MS-PBEl run on Sr₃PdCu, slab model of the (010) surface, with a thickness of about 8 Å, orientation given in the ordered crystal's own axes finished: calculated bandgap energy = 0.00 eV
r2SCAN+D3(BJ) run on stibnite antimony(III) sulfide [Pnma], substitutional Ge impurity at the Sb site (3-fold site), 1 out of 16 finished: unit cell dimension a = 11.47 angstrom, unit-cell parameter b = 3.821 angstrom, cell length c = 11.20 angstrom, average distance from the dopant site to its 3 nearest neighbors = 2.298 angstrom, atomic volume change ΔΩ/Ω0 = -0.235 %
hybrid DFT (HSE06) run on Ba₂MgAs₂ [Cmc2₁], (100) surface plane, 6.8 Å thick layer finished: electron affinity χ = 2.89 eV
DFT (LDA) run on BaCuSi [P-6m2], (11-20) surface plane, 8.2 Å thick layer (remark: doubtful: it includes the strain energy of another functional's geometry) finished: surface energy = 0.90 J m-2
DFT (r2SCAN) run on LiCa₂TcH₆ [Fm-3m], neutral Tc-on-Li antisite defect, 40-site supercell, all Δμ = 0 relative to the elemental phases finished: formation enthalpy = 2.20 eV
hybrid DFT (HSE06) run on SrReO₃ [C2/m], substitutional Nb impurity at the Re site, 1 out of 6 finished: unit cell dimension a = 12.77 angstrom, unit-cell parameter b = 5.765 angstrom, cell length c = 4.321 angstrom, average distance from the dopant site to its 5 nearest neighbors = 2.068 angstrom, atomic volume change ΔΩ/Ω0 = 1.333 %
DFT-PBEsol run on Sr₂ZrSnO₆ [P2₁/c], (010) surface plane, 8.7 Å thick layer finished: calculated minimum direct band gap = 2.560 eV
r2SCAN+rVV10 run on ZrNiGe half-Heusler finished: calculated minimum direct band gap = 1.279 eV
MS0 run on WMoSSe₃, substitutional In impurity at the W site in a sheet, 1 out of 6 (remark: doubtful) finished: electron affinity χ = 5.17 eV
PET-OMat-S (machine-learned potential) run on V2AgO6 [P-1] finished: V/N = 14.6 Å^3/atom
SOGGA run on RuCu [P-6m2], (11-20) surface, 7.8 Å film finished: WF = 4.52 eV
DFT (r2SCAN) run on Ta4B7P [P6/mmm], far pair (remark: doubtful) finished: E(pair) − E(isolated defects) = -1.333 eV
DFT (r2SCAN) run on MgCuAs [P6₃mc] (remark: doubtful: the gap is so narrow that the bands may be crossed or inverted) finished: calculated bandgap energy = 0.09 eV
DFT-PBEsol run on Hg2Al3GaSe4 [Cm] finished: highest Gamma-point phonon wavenumber of the calculated cell = 448.0 1/cm, mixing enthalpy with respect to C2/m HgGa₂Se₂ and C2/m HgAl₂Se₂ = -4.305 meV atom⁻¹
hybrid DFT (HSE06) run on Sr2SnS3Se [Ama2] finished: unit cell dimension a = 10.05 angstrom, unit-cell parameter b = 10.64 angstrom, cell length c = 7.459 angstrom
DFT-PBEsol run on Y₃Au₂Ga [P4/mmm], (110) surface plane, 7.5 Å thick layer finished: DOS within ~0.2 eV of EF = 0.935 states/eV per atom
DFT (r2SCAN) run on CrRh7 [Fm-3m], neutral Cr vacancy, 32-atom cell (remark: doubtful) finished: net spin magnetic moment per cell = 5.285 μB
r2SCAN+SOC run on BaZnInGa₂ [Imm2], (010) surface plane, 11.3 Å thick layer finished: surface energy = 0.74 J m-2
v2-sregTM run on SrAgAl₂Si [Imm2], (100) surface plane, 4.2 Å thick layer finished: DOS within ~0.2 eV of EF = 0.458 states/eV per atom
r2SCAN+rVV10 run on TiNi₂Te₃ [P2₁/m] finished: unit cell dimension a = 7.339 angstrom, unit-cell parameter b = 3.789 angstrom, cell length c = 10.13 angstrom
DFT (r2SCAN) run on MgLa₂MoO₆ [R-3], neutral O-site vacancy, 30 atoms/cell (remark: doubtful) finished: maximum atom-resolved spin moment = 1.798 μB
DFT-PBEsol run on Mn₄AlC₂As [P-6m2], substitutional P impurity at the As site, 1 out of 4 finished: DOS within ~0.4 eV of EF = 0.641 states/eV per atom, spin polarization near the Fermi level = -11.92 %, net spin magnetic moment per cell = 25.3 μB, maximum atom-resolved spin moment = 1.687 μB
DFT (r2SCAN) run on Mg₃Zn₅S₈ [P3m1], substitutional N impurity at the S site (site 5 of 8), 1 out of 24 (remark: doubtful: the moment doesn't fit the electron count, so bands are partly filled on this k-mesh) finished: net spin magnetic moment per cell = 0.521 μB, maximum atom-resolved spin moment = 0.289 μB
DFT (r2SCAN) run on Ag2CO3 [P21/m], Pb substituting for Ag, 1 in 12 finished: unit cell dimension a = 3.208 angstrom, unit-cell parameter b = 9.770 angstrom, cell length c = 4.931 angstrom, average distance from the dopant site to its 3 nearest neighbors = 2.438 angstrom, atomic volume change ΔΩ/Ω0 = 2.644 %
hybrid DFT (HSE06) run on HfW₃Pd₄Si₄ [Pm] finished: heat of formation = -0.47 eV/atom
DFT-PBEsol run on Pt2Si [I4/mmm], Li substituting for Pt, 1 in 32 finished: substitution energy = 0.73 eV
DFT-PBEsol run on Sr₃Pt₇Au₂ [C2/m], substitutional In impurity at the Au site, 1 out of 6 finished: DOS within ~0.4 eV of EF = 0.527 states/eV per atom
TASK run on CaF2-type nickel disilicide finished: DOS within ~0.4 eV of EF = 0.245 states/eV per atom
HISS run on In4PAs3 [Pm], neutral P-on-As antisite (site 3 of 3), 32-atom cell finished: calculated largest Eg near the Fermi energy = 1.026 eV, calculated electronic gap between occupied and empty levels = 1.026 eV
MACE-MPA-0 (machine-learned potential) run on Hf₂Zr₆AsP₇ [P4/mmm], distant dopant pair finished: E(pair) − E(isolated defects) = 0.067 eV
DFT-PBEsol run on U₂PdS₄ [Fdd2], substitutional Pt impurity at the Pd site, 1 out of 4 finished: unit cell dimension a = 10.36 angstrom, unit-cell parameter b = 13.04 angstrom, cell length c = 8.045 angstrom, average distance from the dopant site to its 4 nearest neighbors = 2.451 angstrom, atomic volume change ΔΩ/Ω0 = -0.151 %
MVS run on Sn₃Ge₂ [Cm] finished: DOS within ~0.4 eV of EF = 0.367 states/eV per atom